YFe2Al2C (P4/mmm); DFT (r2SCAN); 4d orbital population per Y atom (occupied states): 2.3; occupied Y 4d band centre relative to E_F: -2.40 eV; 3d orbital population per Fe atom (occupied states): 6.8; occupied Fe 3d band centre relative to E_F: -2.74 eV; 3p orbital population per Al atom (occupied states): 2.2; occupied Al 3p band centre relative to E_F: -3.18 eV
LiDyS2 (R-3m); DFT (r2SCAN); energy separation between the two highest valence bands: 0.06 eV
La4PdSe2S (P2/m); hybrid DFT (HSE06); calculated E_gap: 0.00 eV
Ba2AuZn4Ga3 (P-4m2); DFT (r2SCAN); barium 5d density of states at the Fermi energy per eV per barium atom: 0.58; gold 5d density of states at the Fermi energy per eV per gold atom: 0.064; zinc 3d density of states at the Fermi energy per eV per zinc atom: 0.012; gallium 4s density of states at the Fermi energy per eV per gallium atom: 0.037; gallium 4p density of states at the Fermi energy per eV per gallium atom: 0.61